Computed values

At the r2SCAN level, a substitutional Sn impurity adjacent to an interstitial H atom in cubic C in Fd$\bar{3}$m (net charge +1, approximate point group C3v) shows a bond length H-C (at the defect) of 1.032 Å and a net spin moment of 0 μB.